r²SCAN predicts that AgCrTiS<sub>4</sub> (I2<sub>1</sub>2<sub>1</sub>2<sub>1</sub>, No. 24) has an electron occupation of the 4d subshell per silver atom of 9.7, a silver 4d band centre (filled states only, valence band top at zero) of -3.80 eV, an electron occupation of the 3d subshell per chromium atom of 4.7, a chromium 3d band centre (filled states only, valence band top at zero) of -2.48 eV, an electron occupation of the 3d subshell per titanium atom of 2.5 and a titanium 3d band centre (filled states only, valence band top at zero) of -3.36 eV.

r²SCAN gives LaHfFe<sub>10</sub> (Pmmm, No. 47) a saturation magnetization of 1.57 T and a spin polarisation at the Fermi level of -55 %.